DFT results

* Zr4CN in I41md: phonons alone in r2SCAN, at 300 K mean free path of electrons at 300 K in r2SCAN, with any correction for spin-orbit coupling 4.2 nm, phonon-limited resistivity at 300 K 42.62 μΩ cm
* Ta5W4B2 in #65: the Boltzmann equation for a metal (on r2SCAN's electron-phonon coupling, with PBEsol's spin-orbit correction) mean free path of electrons at 300 K in r2SCAN, with any correction for spin-orbit coupling 16.6 nm, phonon-limited resistivity at 300 K in r2SCAN, with any correction for spin-orbit coupling 8.99 μΩ cm, resistivity at 300 K of a square wire 8 nm wide in r2SCAN, with any correction for spin-orbit coupling 17.9 μΩ cm, Drude lifetime of the electrons at 300 K in r2SCAN, with any correction for spin-orbit coupling 21.7 fs, ratio of the highest to the lowest resistivity by direction 3.81, phonon-limited resistivity at 300 K along the best direction 6.57 μΩ cm